{"compound": "surface decomposition of AlHI2* to AlI2* + H* on the Al termination of NiAl(100)", "method": "harmonic transition-state theory on rev-vdW-DF2", "remark": "this method missed its lab check on barriers", "log10(kf/s⁻¹) at 200 °C": 9.3, "log10(kf/s⁻¹) at 300 °C": 9.9, "log10(kf/s⁻¹) at 400 °C": 10.3, "log10 of the reactive uptake coefficient per gas-surface collision at T = 300 °C": 0.0}
{"compound": "CHCOH on the (100) surface of iridium", "method": "rev-vdW-DF2", "remark": "this method missed its lab check", "adsorption energy E_ads (negative = bound) [eV]": -4.39, "formation energy relative to CH4(g), H2O(g) and H2(g) [eV]": 1.11}
{"compound": "hydroxylated α-Al2O3(0001) slab carrying 15.3 bridging OH groups per square nanometer of surface", "system": "F atom (bonded to P; accepting 2 H bonds from O; one of 4 alike) of intact adsorbed PF5, adsorbed at an areal density of 0.73/nm²", "method": "HSE06 ΔSCF on r2SCAN+rVV10 geometries", "remark": "not checked against measurements; at best metastable, as a reacted form is lower; a bond of the surface opens", "F 1s core-electron binding-energy shift relative to molecular PF5 in the gas phase, F bound to P, mean over 5 atoms [eV]": -4.02}
{"compound": "amorphous InGaZn4O7 capped with amorphous Al2O3", "system": "Al atom (bonded to 5 O at 1.75 to 2.01 Å; 3.0 Å from the defect's centre; 3.1 Å into the amorphous Al2O3 from the interface) at an O vacancy with added S (charge +6; 0.9 Å into the amorphous Al2O3 from the interface) in a stack", "method": "HSE06 hybrid DFT", "remark": "one small model of the interface; includes a wider rearrangement of the stack; an unsure alignment; atoms move off their sites; the passivant doesn't stay bonded at the defect", "q_IAO(Al) in the ground state [e]": 1.30}
{"compound": "4H-SiC", "system": "Al_Si–B_C pair, 4H polytype, charge -1, spin 1/2, on the hexagonal site of Si and the quasi-cubic site of C, about Cs symmetry, nucleus: Si with 3 C at 1.89 to 1.90 Å and 1 B at 1.91 Å, 1.91 Å from the atom with the most spin", "method": "r2SCAN on HSE06 geometries", "remark": "the isotropic part lacks core polarization", "Si-29 contact hyperfine constant [MHz]": 21.2, "anisotropic ²⁹Si hyperfine constant b (A∥ = a + 2b) [MHz]": 1.01}
{"compound": "cubic InP", "space_group": "#216", "system": "N_P–O_P pair, charge 0, spin 1/2, about Cs symmetry, nucleus: P with 4 In at 2.56 Å, 6.55 Å from the atom with the most spin, mean of 2 alike", "method": "DD-PBE0 on HSE06 geometries", "Voronoi atomic spin population ρ [electrons]": 0.013}
{"compound": "MgZn3Se4", "space_group": "P-43m", "system": "Hf on Zn's site, an ordered alloy", "method": "G0W0@r2SCAN + r2SCAN relaxation energies", "remark": "spin-orbit coupling matters here, and is left out; less sure for a partly filled d or f shell; the host's gap may be too narrow; not converged with the cell's size; not checked against measurements", "(2+/1+) double donor level above the valence band [eV]": 2.22, "(1+/0) donor level above the valence band [eV]": 2.81}
{"compound": "Zr-doped Σ19(331)[1-10] symmetric tilt GB of fcc Cu", "system": "Cu substitutional site, 1.8 Å off the boundary plane, 1 solute/1.11 nm²", "method": "r2SCAN meta-GGA", "remark": "this method missed its lab check", "impurity segregation energy with respect to the substitutional position in bulk Cu (negative = attractive) [eV]": -0.37}
{"compound": "a shorted capacitor of polar (Pca21) Hf0.5Zr0.5O2 (111) between Ir(111) electrodes", "system": "6 cation planes thick, ordered alloy, fcc Ir strained to fit the film, abrupt single-domain model, polarization counted from cubic fluorite, with 1/2 O added and 1/2 H added for each outermost cation at its top interface", "method": "PBEsol on r2SCAN+rVV10 geometries", "remark": "not checked against measurements; such voltages were far off in lab checks, mostly with the wrong sign", "built-in potential Vbi (n-type Schottky barrier at the top electrode minus that at the bottom, at D = 0) [V]": 0.38}
{"compound": "α-quartz SiO2", "space_group": "#154", "system": "Ge_Si–Cu_i pair, charge 0, spin 1/2, about C1 symmetry, nucleus: O with 1 Si at 1.61 Å, 1 Cu at 1.93 Å and 1 Ge at 2.09 Å, 1.93 Å from the atom with the most spin", "method": "DD-PBE0 on HSE06 geometries", "remark": "this charge is never the stable one", "¹⁷O A_iso [MHz]": -191, "anisotropic ¹⁷O hyperfine coupling constant b (A∥ = a + 2b) [MHz]": -31.6, "oxygen-17 quadrupole coupling constant (QCC) [MHz]": -3.16, "Voronoi atomic spin population ρ [electrons]": 0.191}
{"compound": "a-GeSe", "system": "reaction Ge-Se + NH3 → Ge-NH2 + H-Se of one molecule with one Ge-Se bond, one representative site, d(Ge–Se) = 2.4 Å, ∠Ge–Se–Ge = 98°, attacked Ge bound to 4 Se, leaving Se to 2 Ge", "method": "PBE0-D3(BJ) on r2SCAN+rVV10 geometries", "remark": "not checked against measurements; a learned potential made the glass; other bonds change too", "energy of the pre-reaction complex relative to the gas-phase molecule and the bare glass [eV]": 0.15}
{"compound": "reaction 5 W(s) + W(CH3)6(g) → 6 WC(s) + 9 H2(g)", "method": "optB88-vdW//rev-vdW-DF2", "remark": "this method missed its lab check, putting depositions too far uphill", "ΔE_rxn (electronic) [eV]": -3.48, "reaction Gibbs energy at 200 °C with all gaseous species at partial pressures of 1 bar [eV]": -9.20, "reaction Gibbs energy at 300 °C with all gaseous species at partial pressures of 1 bar [eV]": -10.04, "reaction Gibbs energy at 400 °C with all gaseous species at partial pressures of 1 bar [eV]": -10.88}
{"compound": "amorphous indium magnesium oxide (In:Mg = 5:1 in atomic ratio) with interstitial hydrogen", "system": "structure 5, 145 atoms per cell", "method": "r2SCAN + transition-state theory", "remark": "a learned potential made the glass; the activation energy is too high, to judge by measurements on In-Ga-Zn oxides", "activation energy for defect diffusion (charge +1, 100–400 °C) [eV]": 0.93, "log10 of the frequency factor D0 for diffusion in cm²/s, charge +1, 100–400 °C": -1.9}
{"compound": "luzonite Ga0.75Al0.25As", "system": "Sn_As center, ordered alloy", "method": "DD-RSH-CAM", "remark": "this method missed its lab check on levels", "ZPL energy for electron capture by the 0 charge state [eV]": 1.42}
{"compound": "C-decorated (001) Σ5 twist GB in BCC W", "system": "1.0 solutes per nm² of boundary", "method": "GGA-PBEsol", "remark": "the same calculation in r2SCAN missed its lab check", "energy change on moving the solute from its most stable bulk W site to the most stable segregation site (negative if bound) [eV]": -3.70}
{"compound": "bare amorphous HfO2", "system": "etch step F2(g) → 2 F (together on 1 Hf), with the surface's Hf-O and O-O formed, and O-Hf parted (F2 breaking its F-F bond), 1.19 nm² cell", "method": "HSE06-D3(BJ)//r2SCAN+rVV10", "remark": "not checked against measurements; one patch of a glass that a learned potential made; other bonds change too", "energy change from the separated reactants to the product [eV]": -3.70}